DFT results

[rev-vdW-DF2] the reaction SiH4* + Cl* → SiH3* + HCl* on Si-terminated NbSi2(10-12) precovered with 9.1 Cl per nm², 1.53 nm² cell (remark: the layer has a lower arrangement that the search missed; the barrier may be too high, as the path starts above the reactants' lowest state; the surface itself rearranges; the layer rearranges into a higher form than its reference, and a lower one may exist; the search may have missed a lower arrangement of the layer; may include a further rebuilding of the surface): Si-H bond length in the transition state (breaking bond) = 1.99 Å, H-Cl separation at the saddle point for the nascent bond = 1.56 Å, imaginary frequency of the transition state (magnitude, rigid slab) = 839 cm⁻¹, net atomic Bader charges summed over the adsorbate in the transition state = -0.20 e, zero-point vibrational energy correction to the forward reaction barrier = -0.08 eV
[rev-vdW-DF2] SiH4(ads) → SiH3(ads) + H(ads) on Si-terminated IrSi(011), axes b < a < c, at an Cl precoverage of 8.9 nm⁻², 1.57 nm² of surface per periodic cell: Si-H bond length in the transition state (breaking bond) = 1.67 Å, imaginary frequency of the transition state (magnitude, rigid slab) = 128 cm⁻¹, net atomic Bader charges summed over the adsorbate in the transition state = 0.18 e, zero-point vibrational energy correction to the forward reaction barrier = 0.02 eV
[rev-vdW-DF2] reaction SiH3Cl* → SiH2Cl* + H* on Si-terminated PtSi(011) (axes b < a < c) precovered with 3.8 CH2CHCH2 per nm², 1.58 nm² of surface per periodic cell: Si-H bond length in the transition state (breaking bond) = 1.66 Å, imaginary frequency of the transition state (magnitude, rigid slab) = 151 cm⁻¹, net atomic Bader charges summed over the adsorbate in the transition state = -0.23 e, zero-point vibrational energy correction to the forward reaction barrier = -0.09 eV
[rev-vdW-DF2] SiH3Cl* ⟶ SiH2Cl* + H* on a 8.8 nm⁻² Cl-precovered, Si-terminated RhSi(011) surface (MnP type, b < a < c), 1.58 nm² of surface per periodic cell: Si-H bond length in the transition state (breaking bond) = 1.68 Å, imaginary frequency of the transition state (magnitude, rigid slab) = 115 cm⁻¹, net atomic Bader charges summed over the adsorbate in the transition state = 0.10 e, zero-point vibrational energy correction to the forward reaction barrier = -0.03 eV
[rev-vdW-DF2] decomposition of Si2H6* to SiH3SiH2* + H* over silicon-terminated tetragonal WSi2(112) with preadsorbed bromine (6.4 atoms/nm²), 1.24 nm² of surface per periodic cell (remark: the layer has a lower arrangement that the search missed; the saddle has no imaginary mode on a rigid slab; the surface itself rearranges; the saddle is mainly another motion than the bond's breaking): Si-H bond length in the transition state (breaking bond) = 1.58 Å, net atomic Bader charges summed over the adsorbate in the transition state = 0.04 e, zero-point vibrational energy correction to the forward reaction barrier = -0.02 eV
[rev-vdW-DF2] reaction SiH3CH3* → SiH2CH3* + H* on Si-terminated C54-TiSi2(111) precovered with 3.9 (Cp) per nm², 1.82 nm² of surface per periodic cell (remark: the layer has a lower arrangement that the search missed): Si-H bond length in the transition state (breaking bond) = 2.44 Å, imaginary frequency of the transition state (magnitude, rigid slab) = 50 cm⁻¹, net atomic Bader charges summed over the adsorbate in the transition state = -0.48 e, zero-point vibrational energy correction to the forward reaction barrier = -0.03 eV
[rev-vdW-DF2] cyclo[C(CH3)(SiH)CHCHCHCH]* → cyclo[C(CH3)(Si)CHCHCHCH]* + H* over Si-terminated HfSi(210) in the b < c < a axis setting: Si-H bond length in the transition state (breaking bond) = 2.21 Å, imaginary frequency of the transition state (magnitude, rigid slab) = 617 cm⁻¹, net atomic Bader charges summed over the adsorbate in the transition state = -0.79 e, zero-point vibrational energy correction to the forward reaction barrier = -0.08 eV
[rev-vdW-DF2] the reaction SiHCl3* → SiCl3* + H* on Ru/Si-terminated CsCl-type RuSi(110) precovered with 7.2 Cl per nm², 0.97 nm² cell (remark: the layer rearranges into a higher form than its reference, and a lower one may exist; a lower path may have been missed; DFT didn't follow the whole path): Si-H bond length in the transition state (breaking bond) = 2.13 Å, imaginary frequency of the transition state (magnitude, rigid slab) = 209 cm⁻¹, net atomic Bader charges summed over the adsorbate in the transition state = -0.14 e, zero-point vibrational energy correction to the forward reaction barrier = -0.08 eV
[rev-vdW-DF2] SiHCl3* → SiCl3* + H* on Ni/Si-terminated NiSi(111) with 1.9 Me-amd per nm², 1.54 nm² cell, Me-amd: N,N'-dimethylacetamidinate (remark: the layer rearranges into a higher form than its reference, and a lower one may exist; the search may have missed a lower arrangement of the layer): Si-H bond length in the transition state (breaking bond) = 1.55 Å, imaginary frequency of the transition state (magnitude, rigid slab) = 94 cm⁻¹, net atomic Bader charges summed over the adsorbate in the transition state = -0.25 e, zero-point vibrational energy correction to the forward reaction barrier = -0.05 eV
[rev-vdW-DF2] the reaction SiHI3* → SiI3* + H* on Co/Si-terminated CoSi2(110) (remark: it probably has a faster way to split; the saddle is mainly another motion than the bond's breaking): Si-H bond length in the transition state (breaking bond) = 1.55 Å, imaginary frequency of the transition state (magnitude, rigid slab) = 22 cm⁻¹, net atomic Bader charges summed over the adsorbate in the transition state = -0.03 e, zero-point vibrational energy correction to the forward reaction barrier = -0.03 eV